DFT results

| compound | system | method | result |
|---|---|---|---|
| one O2 molecule on free-standing nanoporous graphene (one C6 ring removed, 6 edge atoms each passivated by one H) | at the transition state for permeation | r2SCAN+rVV10 | mean outward in-plane relaxation of the nearest atoms around the opening, away from the guest 0.06 Å; largest shift in position of a sheet atom 0.86 Å; sheet distortion energy ΔE_dist 0.28 eV; total spin magnetic moment 1.85 Bohr magnetons |
| single CO2 molecule interacting with a perfect freestanding hexagonal SiO2 bilayer | at the transition state for permeation | r2SCAN+rVV10 | hole widening, mean in-plane move of the nearest O atoms away from the penetrating species 0.05 Å; hole widening, mean in-plane move of the nearest Si atoms away from the penetrating species 0.02 Å |